DFT results

FeCo8 (I4/mmm, tetragonal), (100) face, 7.4-Å-thick slab / PBEsol+DMFT / maximum PM-phase persistent d-shell moment 1.655 μB / largest instantaneous d-shell moment m_inst 2.323 μB / quasiparticle mass renormalisation 2.825